Computed values

At the DFT (r2SCAN) level, the (112) surface of CaPdF4 (I4/mcm) (ending in F over 2 F) shows a calculated gap at face of 0.84 eV.
At the hybrid DFT (HSE06) level, Al on Zn's site next to a vacancy of Se in zinc-blende ZnSe (F-43m) shows a binding energy (positive if they attract) (Fermi level at the valence band's top) of -1.38 eV and a binding energy (positive if they attract) (Fermi level at mid-gap) of -0.46 eV.
According to r2SCAN+rVV10 with HSE06 band edges, a Se-on-In antisite in InAsSe₃ (No. 36) (remark: further charges may be stable) has a zero phonon line (hole capture at charge -1) of 0.66 eV, a relaxation energy (hole capture at charge -1) of 0.23 eV, a mean phonon energy (hole capture at charge -1) of 14 meV, a lower bound on the Huang Rhys factor (hole capture at charge -1) of 16.9, a classical barrier to nonradiative capture (hole capture at charge -1) of 0.20 eV and an emission peak if radiative (hole capture at charge -1) of 0.43 eV.
At the r2SCAN with HSE06 band edges level, Zr incorporated on the Tm sublattice in UTm₆O₁₂ (No. 148) (remark: further charges may be stable; Its formation energy is below zero at every Fermi level, so either the crystal takes up this defect in bulk, or a competing phase that would limit it isn't listed) shows a unpaired electrons outside 4f shells (charge +1) of 0.00 and a unpaired electrons outside 4f shells (charge 0) of 1.
At the DFT (r2SCAN) level, the (100) facet of CuDyEuS₃ (No. 62) (S-terminated, with Dy and S beneath) shows a surface energy of 0.78 J/m2.
According to DFT (r2SCAN), the (012) facet of Ni₃CoSi₄ (No. 11) (terminated by 4 Si, with CoNi₃ beneath) has a tensile surface stress averaged over directions of -0.9 N/m.
At the DFT (r2SCAN) level, the (131) surface of Ti3AuAl2 (Cmmm) (ending in Ti3AuAl2 over Ti3AuAl2) shows an outer atoms move out from slab middle (Ti) of -0.05 Å, an outer atoms move out from slab middle (Al) of 0.05 Å and an outer atoms move out from slab middle (Au) of -0.08 Å.
According to DFT (r2SCAN), NbAc₃O₆Cl₃ (No. 11) has a formation energy of -3.23 eV/atom.
According to DFT (r2SCAN), the (100) facet of In₄AuPdSr₂ (No. 38) (terminated by a half-occupied layer of SrAu, with In beneath) has a work function of 2.86 eV.
According to r2SCAN+rVV10 with HSE06 band edges, F incorporated on the S sublattice in GaBi₃S₆ (No. 36) (8b site (0.16, 0.03, 0.29), under growth conditions most favorable to the defect) has a formation energy with Fermi level at valence band top (charge +1) of -1.02 eV and a formation energy with Fermi level at valence band top (charge -1) of 2.31 eV.
According to r2SCAN on a learned potential's paths, B migration by the vacancy mechanism in AlB2-type TaB2 (P6/mmm) (path: the easiest) has a migration barrier of 1.43 eV.
At the hybrid DFT (HSE06) level, the (101) facet of MoLa₂O₅ (No. 87) (O-terminated, with La beneath, from the bulk band edges) shows an electron affinity of 2.77 eV.
At the r2SCAN+rVV10 with HSE06 band edges level, Li incorporated on the Zn sublattice in ordered Cd₀.₈₇₅Zn₀.₁₂₅Te (No. 216) (in the growth limit that most favours this defect) shows a formation energy with Fermi level at valence band top (charge +1) of 1.24 eV, a formation energy with Fermi level at valence band top (charge 0) of 0.71 eV and a formation energy with Fermi level at valence band top (charge -1) of 0.79 eV.
According to r2SCAN+rVV10, the (100) facet of UH₈C₁₄O₆ (No. 12) (O-terminated, with 4 H beneath) has a cleavage energy of 14.3 meV/Å² and a tensile surface stress averaged over directions of 0.0 N/m.
At the r2SCAN+rVV10 level, Al₂Cs₃Sb₃ (No. 11) shows a nearest neighbours (Al–Sb) of 2.67 Å and a nearest neighbours (Cs–Sb) of 3.67 Å.
According to hybrid DFT (HSE06), the (0001) facet of CaSiTeO₆ (No. 149) (terminated by a half-occupied layer of Ca, with 3 O beneath, from the bulk band edges) has an electron affinity of 0.42 eV.
At the DFT (r2SCAN) level, the (110) facet of ordered Ga₀.₂₅Al₀.₇₅P (No. 215) (Al₂P₂-terminated, with GaAlP₂ beneath, from the bulk band edges) shows an ionization energy of 5.82 eV.
At the r2SCAN+rVV10 with HSE06 band edges level, C incorporated on the As sublattice in luzonite-type In₀.₇₅Ga₀.₂₅As (No. 215) (in the growth limit that most favours this defect) shows a formation energy with Fermi level in mid gap of 2.40 eV.
At the r2SCAN+rVV10 with HSE06 band edges level, O incorporated on the Sb sublattice in MgSr₂Sb₂ (No. 36) (4a (0, 0.17, 0.74)) shows a zero phonon line (hole capture at charge 0) of 0.98 eV, a relaxation energy (hole capture at charge 0) of 0.41 eV, a mean phonon energy (hole capture at charge 0) of 27 meV, a lower bound on the Huang Rhys factor (hole capture at charge 0) of 15.2, a classical barrier to nonradiative capture (hole capture at charge 0) of 0.19 eV and an emission peak if radiative (hole capture at charge 0) of 0.56 eV.
According to r2SCAN+rVV10, RhGeS₃ (No. 12) has a volume of 20.0 Å³/atom.
At the r2SCAN+rVV10 level, the (010) facet of GdBa₂Cl₇ (No. 14) (Cl-terminated, with Ba beneath) shows a filled surface states above valence top of 0.35 eV and a tensile surface stress averaged over directions of 0.4 N/m.
According to r2SCAN+rVV10 with HSE06 band edges, a Te vacancy in ordered Sn₀.₅Ge₀.₅Te (No. 62) (4c position, (x, y, z) = (0.39, 0.25, 0.66), growth chemical potentials minimizing the defect's E_form) (remark: further charges may be stable) has a formation energy with Fermi level in mid gap of 1.66 eV.
At the r2SCAN with HSE06 band edges level, the Al interstitial in zincblende Ge₀.₅Si₀.₅ (No. 216) (in the growth limit that most favours this defect) shows a formation energy with Fermi level at valence band top (charge +3) of 3.33 eV, a formation energy with Fermi level at valence band top (charge +2) of 2.65 eV, a formation energy with Fermi level at valence band top (charge +1) of 2.47 eV and a formation energy with Fermi level at valence band top (charge 0) of 3.55 eV.
At the DD-RSH-CAM level, an O vacancy in TiAl₂MgO₆ (No. 146) (crystallographic site 9b, atomic coordinates (0.06, 0.7, 0.28)) (remark: further charges may be stable) shows a transition level above valence band (+2/+1) of 4.45 eV, a transition level below conduction band (+2/+1) of 2.61 eV, a transition level above valence band (+1/0) of 5.04 eV and a transition level below conduction band (+1/0) of 2.01 eV.